We ran PBE on a (10-10) film of LiAg (approximately 8 Å thick, with Cd on the outermost Li sites) and found that its theoretical energy gap is 0.0 eV. We ran PBE on the (11-20) trigonal HfZr2S6 surface (space group P-3m1) (d_slab = 9.4 Å) (remark: doubtful: it includes the strain energy of another functional's geometry) and found that its specific surface energy is -0.2 J/m^2. When Ba2SrCo3O6 (space group C2) is calculated with PBE, the DOS near E_F (about ±0.4 eV) is 0.556 states/eV per atom, the near-E_F spin polarization is -69.55 % and the maximum local spin moment is 2.393 μB. When the (100) orthorhombic IrSbTe surface (space group Pca21) (d_slab = 6.4 Å) is calculated with r2SCAN, the valence band maximum below the vacuum level is 5.0 eV. We ran PBE on orthorhombic Ba2CuO3 (space group Immm) and found that its DOS near E_F (about ±0.2 eV) is 0.117 states/eV per atom. We ran PBEsol on InBPSb (space group P3m1) and found that its E_f is 0.1 eV atom⁻¹. When the (11-20) hexagonal ZrTi2 surface (space group P-6m2) (d_slab = 11.7 Å) is calculated with LDA (remark: doubtful: it includes the strain energy of another functional's geometry), the specific surface energy is 2.1 J/m^2. We ran PBE on orthorhombic Ru2IrAg (space group Pmmm) and found that its length of lattice vector a is 2.715 Å, its b is 3.900 Å, its c-axis lattice parameter is 5.640 Å, its density is 13.96 g/cm³, its average nearest-neighbor distance is 2.635 Å and its smallest interatomic separation is 2.563 Å.